Computed values

At the r²SCAN level, Tb3Zn11 in Immm shows an intensity reflection coefficient at 450 nm of 58 %, an intensity reflection coefficient at 550 nm of 55 %, an intensity reflection coefficient at 633 nm of 63 % and an intensity reflection coefficient at 650 nm of 63 %.
According to r²SCAN, MgRh6GeAs3 in P-6m2 has a stiffness matrix element C11 of 295 GPa, a stiffness matrix element C12 of 142 GPa, a stiffness matrix element C13 of 158 GPa, a stiffness matrix element C33 of 229 GPa and a stiffness matrix element C44 of 56.8 GPa.
At the r²SCAN level, ZrZnGaAl in Pmmm shows a stiffness matrix element C11 of 224 GPa, a stiffness matrix element C12 of 63.2 GPa, a stiffness matrix element C13 of 55.7 GPa, a stiffness matrix element C22 of 222 GPa, a stiffness matrix element C23 of 58.0 GPa and a stiffness matrix element C33 of 219 GPa.
According to r2SCAN+U+rVV10, RbCoAlCl6 in C2 has a NN Al–Cl separation of 2.33 Å, a NN Co–Cl separation of 2.43 Å and a NN Rb–Cl separation of 3.23 Å.
According to r2SCAN shifted to the HSE06 gap, GaTa2V2Se8 in Imm2 has a refractive index n along [100] at λ = 589 nm of 3.78, a refractive index nb at 589 nm of 3.13 and a n (E ∥ c, λ = 589 nm) of 3.33.
According to r²SCAN, La5CoZn2 in Pbam has a cobalt electric field gradient (Vzz) of 16.0 ×10²¹ V/m², an asymmetry parameter η of the Co EFG tensor of 0.14, an absolute value of the nuclear quadrupole coupling constant of cobalt of 163 MHz, a highest pure quadrupole resonance frequency of cobalt of 34.8 MHz, a zinc electric field gradient (Vzz) of 3.76 ×10²¹ V/m² and an asymmetry parameter η of the Zn EFG tensor of 0.09.
According to HSE, C10H18P2Sn in C2/c has a calculated bandgap of 3.09 eV.
According to r²SCAN, YScCu3 in Cmcm has a ρ × λ (worst axis) of 25.9 ×10⁻¹⁶ Ω m².
According to r2SCAN+rVV10 shifted to the HSE06 gap, KTmMgBr6 in P-31c has a static refractive index n(0) of 1.76, a high-frequency dielectric constant of 3.10, a refractive index at a wavelength of 589 nm of 1.79, a long-wavelength birefringence of 0.017, an optical anisotropy Δn (589 nm) of 0.020 and an Abbe number of 34.
According to r2SCAN+U, Ta3Mo(PO4)6 in R3 has a mean atoms-in-molecules (AIM) basin volume for Ta of 8.9 Å³, a mean atoms-in-molecules (AIM) basin volume for Mo of 12.5 Å³, a mean atoms-in-molecules (AIM) basin volume for P of 2.8 Å³ and a mean atoms-in-molecules (AIM) basin volume for O of 16.4 Å³.
According to r²SCAN, ordered FeAs0.5P1.5 in Pm has a stiffness matrix element C46 of -3.0 GPa.
At the r²SCAN level, V5Ru6Si in P2/m shows a stiffness matrix element C44 of 119 GPa, a stiffness matrix element C55 of 92.3 GPa, a stiffness matrix element C66 of 110 GPa, a stiffness matrix element C15 of -29.1 GPa, a stiffness matrix element C25 of 44.1 GPa and a stiffness matrix element C35 of -17.7 GPa.